First-principles data

formula & symmetry & case & theory & result & experiment \\
\hline
MnSeO$_{3}$ & Pnma & - & r²SCAN+U+rVV10 & theoretical density 4.95 g/cm³; energy above the convex hull of competing phases -11 meV atom⁻¹ & - \\
BaAuP (barium gold phosphide) & P6$_{3}$/mmc & - & r²SCAN+rVV10 & theoretical density 7.98 g/cm³; energy above the convex hull of competing phases -94 meV atom⁻¹; cohesive energy (E$_{coh}$) 4.23 eV atom⁻¹; density of states at the Fermi energy 0.08 per eV per atom & - \\
Mg-Rh-Pt compound Mg$_{4}$RhPt$_{3}$ & P4/mmm & without spin polarization & DFT-r2SCAN & theoretical density 10.72 g/cm³; cohesive energy (E$_{coh}$) 4.47 eV atom⁻¹; density of states at the Fermi energy 0.29 per eV per atom & - \\
La-Zn-In compound LaZnIn & P6$_{3}$mc & - & DFT-r2SCAN & theoretical density 6.85 g/cm³; energy above the convex hull of competing phases -52 meV atom⁻¹; cohesive energy (E$_{coh}$) 3.20 eV atom⁻¹; density of states at the Fermi energy 0.10 per eV per atom & - \\
Sc$_{2}$CO & I4$_{1}$/amd & - & DFT-r2SCAN & theoretical density 4.12 g/cm³; energy above the convex hull of competing phases -78 meV atom⁻¹; cohesive energy (E$_{coh}$) 6.77 eV atom⁻¹; density of states at the Fermi energy 0.03 per eV per atom & - \\
P-AuBr & - & - & r²SCAN+rVV10 & theoretical density 8.45 g/cm³; energy above the convex hull of competing phases 8 meV atom⁻¹; cohesive energy (E$_{coh}$) 2.75 eV atom⁻¹ & AuBr (phase not stated): cohesive energy 122.3 kcal/mol (298 K); AuBr (tetragonal): density 8.2 g/cm³ (298 K) \\
V2WGaB5 & P-6m2 & - & DFT-PBE & theoretical density 7.91 g/cm³; energy above the convex hull of competing phases 23 meV atom⁻¹; cohesive energy (E$_{coh}$) 6.45 eV atom⁻¹; density of states at the Fermi energy 0.41 per eV per atom & - \\
Li$_{2}$CN$_{2}$ & I4/mmm & - & r²SCAN+rVV10 & theoretical density 1.56 g/cm³; cohesive energy (E$_{coh}$) 4.89 eV atom⁻¹ & density 1.51 g/cm³ (tetragonal) \\
BaS$_{3}$ (barium sulfide) & P$\bar{4}$2$_{1}$m & - & r²SCAN+rVV10 & theoretical density 3.95 g/cm³; energy above the convex hull of competing phases -53 meV atom⁻¹; cohesive energy (E$_{coh}$) 4.18 eV atom⁻¹ & density 3.94 g/cm³ \\
CsZn4SbP2 & P4/mmm & - & DFT-r2SCAN & theoretical density 5.11 g/cm³; energy above the convex hull of competing phases 26 meV atom⁻¹; cohesive energy (E$_{coh}$) 2.32 eV atom⁻¹; density of states at the Fermi energy 0.10 per eV per atom & - \\
BaZn$_{2}$BiAs (barium zinc bismuth arsenide) & Pnma & - & DFT-r2SCAN & theoretical density 6.93 g/cm³; energy above the convex hull of competing phases 3 meV atom⁻¹; cohesive energy (E$_{coh}$) 2.69 eV atom⁻¹; density of states at the Fermi energy 0.01 per eV per atom & - \\
FeScO$_{2}$(OH)$_{2}$ & Cc & - & r²SCAN+U & theoretical density 3.88 g/cm³ & - \\